Calculated properties

Formula  Symmetry  Functional  Result
RaCuScS$_{3}$  Cmcm, #63  DFT-r2SCAN  d$_{NN}$(Cu–S) 2.30 angstrom; d$_{NN}$(Sc–S) 2.59 angstrom; d$_{NN}$(Ra–S) 3.21 angstrom
SrCoN  Pnma  DFT-r2SCAN  plasma frequency 2.88 eV; Fermi velocity v$_{F}$ (rms) 5.06 ×10⁵ m/s; product of resistivity and mean free path 30.7 ×10⁻¹⁶ Ω m²; smallest intraband plasma frequency 0.29 eV; largest principal value of ω$_{p}$ 4.97 eV; ρλ along the most favorable axis 10.4 ×10⁻¹⁶ Ω m²